DFT results

Pb₄BaSe₅ (Immm), (010) facet, 9.3 Å thick; r2SCAN meta-GGA; CBM depth below vacuum: 3.2 eV
CsPdBr3 (C2/m), (010) surface, 5.4 Å film; HSE12+SOC; CBM depth below vacuum: 4.0 eV
HgCsBrI₂ (P2₁/m), (010) facet, 6.7 Å thick; r2SCAN meta-GGA; CBM depth below vacuum: 3.6 eV
TiHf₂S₅Se (Cm), freestanding sheet, 2-layer stack; SCAN+rVV10; CBM depth below vacuum: 5.6 eV
marcasite-type osmium ditelluride, (010) facet, 6.4 Å thick; HSEsol; CBM depth below vacuum: 4.7 eV
PtSSe, freestanding sheet; HSE06 hybrid DFT; CBM depth below vacuum: 4.3 eV
Cu₂MgSe₂ (R3̄m), (112̄0) facet, 7.8 Å thick; PBEsol+D3; CBM depth below vacuum: 3.9 eV
MoWS₂Te₂, freestanding sheet; DFT (PBEsol) (remark: doubtful); CBM depth below vacuum: 3.3 eV
RbTlS (C2/m), (110) surface, 12.6 Å film; r2SCAN meta-GGA; CBM depth below vacuum: 2.1 eV
ordered Sn₀.₈Ge₀.₂Te (I4), (100) facet, 9.8 Å thick; DFT-LDA; CBM depth below vacuum: 4.0 eV
Pb₆STe₅ (P3̄m1), (101̄0) facet, 7.8 Å thick; vdW-DF-cx; CBM depth below vacuum: 4.3 eV
HfPtSe3Te (Cm), sheet, 2 layers; r2SCAN+D3(BJ) (remark: doubtful); CBM depth below vacuum: 4.7 eV
Ga2TeSe (C2/m), sheet, 1 layer; HSE12; CBM depth below vacuum: 3.6 eV
ordered MgSe₀.₅Te₀.₅ (I4̄2d), (110) facet, 13.1 Å thick; r2SCAN meta-GGA; CBM depth below vacuum: 3.1 eV
AgCuF6 (R-3), (11-20) surface, 5.2 Å film; HSE06 hybrid DFT; CBM depth below vacuum: 8.7 eV
CrMgRbF₆ (P312), (112̄0) facet, 5.2 Å thick; r2SCAN+rVV10; CBM depth below vacuum: 4.2 eV